* ruthenium (Ru) (No. 194), ordered alloy with beryllium at a site fraction x = 1/16 on the ruthenium sublattice, electrically neutral P-6m2 cell of Ru15Be, tensile test along [0001], fully relaxed apart from the imposed strain: r2SCAN meta-GGA (remark: run without spin, though a magnetic state lies lower at the highest stress) true tensile stress at 1% strain 4.91 GPa, true tensile stress at 2.5% strain 11.8 GPa, true tensile stress at 5% strain 22.0 GPa, true tensile stress at 7.5% strain 29.7 GPa, true tensile stress at 10% strain 33.0 GPa, true tensile stress at 12.5% strain 33.5 GPa
* polar orthorhombic (Pca21) HfO2 with La on 6.25% of the cation sites and compensating vacancies on 1.56% of the O sites, (111) film, -2% biaxial strain, Hf30La2O63 SQS cell, homogeneous polarization switching with polar and spacer layers interchanged: DFT (PBEsol) (remark: not checked against measurements) polarization switching barrier 60.5 meV per formula unit, reaction energy of polarization switching, E_final − E_initial, without dopant rearrangement 31.0 meV per formula unit, Ps along c (ΔP/2) 52.3 μC/cm²
* a single Al adatom on Al(111) with Pd in a quarter of its top layer: transition-state theory on RPBE with r2SCAN+rVV10's prefactor (remark: not checked against measurements; the added element's arrangement is assumed) site-to-site jump frequency per path along the easiest direction at 25 °C 18000 s⁻¹, site-to-site jump frequency per path along the easiest direction at 100 °C 950000 s⁻¹, site-to-site jump frequency per path along the easiest direction at 250 °C 9e+07 s⁻¹, site-to-site jump frequency per path along the easiest direction at 400 °C 1.1e+09 s⁻¹
* zinc-blende gallium antimonide, Be_Ga–V_Sb, energetically preferred configuration in each charge state: HSE06 hybrid DFT (remark: a charge isn't stable at this strain; not checked against measurements) charge transition level ε(+2/0) relative to the VBM at -2% biaxial strain in the (001) plane, most favorable defect orientation -0.207 eV, CTL (+2/0) from the valence band edge at -1% strain, [110] uniaxial loading, most favourable orientation -0.037 eV